Computed values

* La3YTe6 (R-3): r2SCAN+rVV10 mean atomic volume 37 Å³/atom
* YCu2Sn2 (P21/m): DFT (r2SCAN) lightness in the CIE L*a*b* color space 80, color coordinate a* -1, b* 2, chroma in the CIE L*a*b* colour space 2
* C9H7N7 (Pc): r2SCAN+rVV10 shifted to the HSE06 gap E_onset (direct absorption, α = 1/μm) 4.40 eV, theoretical offset of the absorption onset above the band gap 0.11 eV, E_onset (direct absorption, α = 10/μm) 4.43 eV, direct absorption coefficient at 589 nm 0.00 per μm, ideal PCE at 0.5 μm absorber thickness (direct transitions only) 0.0 %
* ErCo2B2 (I4/mmm): DFT (r2SCAN) average interband contribution to Im(ε) in the 800–2500 nm range 23
* La2Au3Zn5 (Ibam): DFT (r2SCAN) ε″ (interband, 3 eV) 7.7, ε″ (interband, 5 eV) 7.3
* MoMnRuAl (F-43m): r2SCAN + spin-orbit coupling anisotropy constant K -0.81 MJ/m³, E_MCA -0.29 meV per magnetic atom
* CaY3Pt4 (Pm): DFT (r2SCAN) modulus of rigidity 35.2 GPa, elastic modulus 94.4 GPa, Poisson's ratio 0.34, volumetric mass density 10.1 g/cc, inverse volume compressibility 97.4 GPa, A_U 0.55
* Na2Li2CeO4 (C2/m): DFT (r2SCAN) hole effective mass at 20° from the c* axis 1.8 m₀, effective mass of holes at 20° to the a-axis 9.5 m₀, hole mass along the b-axis 21 m₀
* SmRu2B2 (Fddd): DFT (r2SCAN) bulk modulus K 188 GPa
* Ta5Ru6Rh (Immm): DFT (r2SCAN) electric field gradient (EFG) V_zz at rhodium nuclei -3.76 ×10²¹ V/m², asymmetry parameter of the electric field gradient at Rh 0.11
* Ba2PdAu4Ge3 (P-4m2): DFT (r2SCAN) bare plasma frequency ω_pl 3.84 eV, rms band velocity at the Fermi level 5.17 ×10⁵ m/s, product of resistivity and mean free path 18.5 ×10⁻¹⁶ Ω m², minimum unscreened plasma frequency 2.00 eV, maximum Drude plasma frequency 4.49 eV, ρλ product along the best axis 14.0 ×10⁻¹⁶ Ω m²
* BaBi3 (Pm-3m): r2SCAN+rVV10 number of electrons in occupied 5p states per Ba atom 6.0, normalized first moment of the occupied Ba 5p projected density of states about E_F -13.64 eV, number of electrons in occupied 6s states per Bi atom 1.9, normalized first moment of the occupied Bi 6s projected density of states about E_F -10.58 eV, number of electrons in occupied 6p states per Bi atom 3.5, normalized first moment of the occupied Bi 6p projected density of states about E_F -2.23 eV
* ZrTa3N6 (P21/m): DFT (r2SCAN) ΔE_f -1.4 eV per atom
* LaNiSn (P-62m): DFT (r2SCAN) average interband contribution to Im(ε) in the 800–2500 nm range 33
* cesium hexachloroantimonate (C2/c): r2SCAN+rVV10 distance to the convex hull 0.0 meV/atom, E_coh 2.83 eV per atom, volumetric mass density 3.36 g/cc, ΔH_f (incl. SOC) -1.391 eV per atom
* PrYbSe3 (Cmcm): r2SCAN+rVV10 ε″ (interband, 3 eV) 2.2, ε″ (interband, 5 eV) 11
* Rb3Cr2Cl7 (I4/mmm): r2SCAN+U+rVV10 magnetization 0.29 T, spin polarization ratio at the Fermi level 100 %
* Rb2MgP2Se6 (P21/c): r2SCAN+rVV10 average Bader charge of Rb 0.84 e, average Bader charge of Mg 1.67 e, average Bader charge of P 0.43 e, average Bader charge of Se -0.70 e
* MgMnPa2O8 (C2): DFT (r2SCAN) E(VB) − E(VB−1) in the spin channel of the valence-band maximum 0.05 eV
* VFePd4 (Pmmm): DFT (r2SCAN) number of electrons in occupied 3d states per V atom 3.7, normalized first moment of the occupied V 3d projected density of states about E_F -2.02 eV, number of electrons in occupied 3d states per Fe atom 6.4, normalized first moment of the occupied Fe 3d projected density of states about E_F -3.71 eV, number of electrons in occupied 4d states per Pd atom 9.3, normalized first moment of the occupied Pd 4d projected density of states about E_F -3.27 eV
* Sr2CePuO6 (P21/c): DFT (r2SCAN) magnetization 0.29 T
* Rh3InGa2 (P4/mmm): DFT (r2SCAN) average interband contribution to Im(ε) in the 800–2500 nm range 21
* Ti2Ta2C3 (C2/m): DFT (r2SCAN) bulk modulus K 233 GPa
* InGeBr3 (Cmcm): r2SCAN + spin-orbit coupling bandgap (r2SCAN, SOC included) 1.96 eV
* MoIrPt2 (Pmm2): DFT (r2SCAN) reflectance at 450 nm 70 %, reflectance at 550 nm 68 %, reflectance at 633 nm 67 %, reflectance at 650 nm 67 %
* Ca2Rh3GaSi4 (P-4m2): DFT (r2SCAN) bare plasma frequency ω_pl 4.69 eV, rms band velocity at the Fermi level 5.29 ×10⁵ m/s, product of resistivity and mean free path 12.4 ×10⁻¹⁶ Ω m², minimum unscreened plasma frequency 2.85 eV, maximum Drude plasma frequency 5.38 eV, ρλ product along the best axis 9.49 ×10⁻¹⁶ Ω m²
* Lu2MnS4 (Fd-3m): r2SCAN shifted to the HSE06 gap refractive index extrapolated to infinite wavelength 2.36, electronic dielectric constant 5.58, n at 589 nm 2.49, E_onset (direct absorption, α = 1/μm) 3.43 eV, theoretical offset of the absorption onset above the band gap 0.78 eV, E_onset (direct absorption, α = 10/μm) 3.90 eV
* Y3RhPt2In3 (P-62m): DFT (r2SCAN) maximum ρλ over the transport axes 18.5 ×10⁻¹⁶ Ω m²
* Ag5Au3S4 (P1): r2SCAN shifted to the HSE06 gap refractive index extrapolated to infinite wavelength 2.76, electronic dielectric constant 7.63, n at 589 nm 3.13, long-wavelength Δn 0.131, 589 nm birefringence 0.171, E_onset (direct absorption, α = 1/μm) 1.94 eV
* LaYRu2Sn2 (Cm): DFT (r2SCAN) ε″ (interband, 3 eV) 14, ε″ (interband, 5 eV) 9.6
* CoRu2Ga3 (P4/mmm): DFT (r2SCAN) total magnetic moment per atom 0.0 μ_B/atom
* V2NiAu (P4/mmm): DFT (r2SCAN) nearest-neighbour bond length d(Ni–Au) 2.61 Å, smallest vanadium–vanadium separation d_min 2.61 Å